Crystal	Symmetry	System	Method	Remark	Result
Cu on Ni's site in amorphous Ni50Zr50	-	mean over sites	PBEsol on r2SCAN geometries	the same calculation in r2SCAN missed its lab check; a learned potential made the glass; only 1 site gave a value; sites were chosen for an easy hop of the host's atom	activation energy of the vacancy hop relative to Ni's own (barrier difference less binding) -0.02 eV
the aqueous equilibrium [Cu(NH3)2(H2O)4]²⁺ ⇌ [Cu(NH3)2(OH)(H2O)2]⁺ + H2O + H⁺	-	-	r2SCAN-D4/SMD//B3LYP-D4 with 12 explicit outer waters	the same calculation in ωB97M-V/SMD missed its lab check; the method's mean absolute error on like measurements is 2.6 log units	pKa at 25 °C 4.6
clean Ru(0001) surface	-	reaction [C2H3O2]* + Ti(NMe2)4 → NMe2* + [C2H3O2]Ti(NMe2)3* (Ti(NMe2)4 = tetrakis(dimethylamido)titanium) at a full inhibitor layer of acetic acid (bound by AcOH → C2H3O2* + ½ H2; 7.6 per nm²), less one molecule per cell,, 1.57 nm² periodic slab model	r2SCAN+rVV10	not checked against measurements; a chelated product may be lower; a product has no bond to the surface, and might desorb	reaction energy (from the separated reactants to the adsorbed products) 0.17 eV
cyclo[CH(SiI3)CHCHCHCH] adsorbed on Si-terminated tetragonal MoSi2(112)	-	-	rev-vdW-DF2	this method missed its lab check on binding energies	harmonic free energy of adsorption at 10 Pa (200 °C) -0.55 eV; harmonic free energy of adsorption at 10 Pa (300 °C) -0.22 eV; harmonic free energy of adsorption at 10 Pa (400 °C) 0.10 eV
N on O's site with added F near the interface of amorphous Al2O3 on amorphous InGaZnO4	-	6.5 Å into the amorphous InGaZnO4 from interface 1	HSE06 hybrid DFT	one site in one model; not checked against measurements	binding energy (positive if bound) relative to a free F atom (charge -1 before and after) 2.52 eV; binding energy (positive if bound) relative to a free F atom (Fermi level at the CBM of amorphous InGaZnO4) 3.30 eV
amorphous InGaZnO4 (cooled at 3 K/ps)	-	Ga atom (bonded to 4 O; 3.95 Å from the defect) at an O vacancy (charge +2; the missing O was bonded to 2 In, 1 Ga and 1 Zn; nearest metals In at 2.3 Å, Zn at 2.4 Å, In at 2.4 Å, Ga at 2.7 Å and Zn at 3.2 Å)	r2SCAN meta-GGA	such values missed their lab check; a learned potential made the glass	quadrupole coupling C_Q of ⁷¹Ga -22.0 MHz; field-gradient asymmetry η 0.70
Al–acac bond scission (Al(acac)Cl2* → AlCl2* + acac*) over Al/Ni-terminated NiAl(110)	-	acac: acetylacetonate	RPBE//rev-vdW-DF2	the reactant is unbound in this method, so this means little	activation barrier from the adsorbed reactant 0.91 eV
ZnO (wurtzite), Ca content 33.3% of cation sites	-	relaxed lattice parameters and positions (zero stress), one Zn32Ca16O48 SQS, no configurational averaging	r2SCAN+rVV10	not checked against measurements	lattice constant a 3.427 Å; lattice constant c 5.187 Å
MoO(H2O)N adsorbed on Mo/N-terminated β-Mo2N(001)	-	-	optB88-vdW//rev-vdW-DF2	the same calculation in rev-vdW-DF2 missed its lab check	formation energy (against Mo(s), NH3(g), H2O(g) and H2(g)) -1.65 eV
amorphous In-Ga-Zn oxide (In:Ga:Zn = 10:1:1)	-	In atom (bonded to 5 O at 2.02 to 2.26 Å), defect-free, quenched sample 4	r2SCAN meta-GGA	such values missed their lab check, which had only other elements; a learned potential made the glass	quadrupole coupling C_Q of ¹¹⁵In -370 MHz; field-gradient asymmetry η 0.49
CuAu-I ordered GaInAs2	P-4m2, No. 115	gallium-site vacancy, overall spin moment 0 μB when the defect charge is -1, 1 μB when it is -2	HISS	the spin is unsure; may be a broken-symmetry spin state	mass-weighted displacement ΔQ between the charge states (-1/-2) 9.13 amu^½ Å; largest displacement of an atom between the charge states (-1/-2) 0.45 Å
gaseous (CF3CO)2O	-	name: trifluoroacetic anhydride	B2GP-PLYP-D3(BJ)//ωB97X-D3(BJ)	-	vertical ionization energy 11.94 eV; adiabatic ionization energy 11.26 eV; adiabatic electron affinity 1.23 eV